Calculated properties

Compound & Space group & System & Theory & Remark & Shift of the defect formation energy on -1.5% hydrostatic volume change, q = +1, Fermi level pinned at the valence band maximum [meV] & Shift of the defect formation energy on +1.5% hydrostatic volume change, q = +1, Fermi level pinned at the valence band maximum [meV] & Formation energy at -2% (001) biaxial strain relative to the unstrained crystal, charge state +1, Fermi level at the valence band maximum [meV] & Formation energy at +2% (001) biaxial strain relative to the unstrained crystal, charge state +1, Fermi level at the valence band maximum [meV] & Strain-induced shift in formation energy for charge state q = +1 with E$_F$ at the valence band maximum, uniaxial stress along [100], ε = -1% [meV] & Strain-induced shift in formation energy for charge state q = +1 with E$_F$ at the valence band maximum, uniaxial stress along [100], ε = +1% [meV] \\
\hline
monoclinic IGZO & No. 10 & Co$_\text{Ga}$, ordered-cation model, ground-state structure for each q & HSE06 & the spin is unsure; the supercell may bias an open shell's anisotropy; not checked against measurements & -10 & 9 & 13 & -15 & 13 & -15 \\